With ωB97X-D3(BJ), we obtain for gaseous YCp2(SH)⁺ (doublet, cation of: bis(cyclopentadienyl)(sulfanyl)yttrium) a highest Hirshfeld spin population on one cyclopentadienyl ligand of 0.34 and a Hirshfeld spin population on the sulfanyl ligand of 0.62.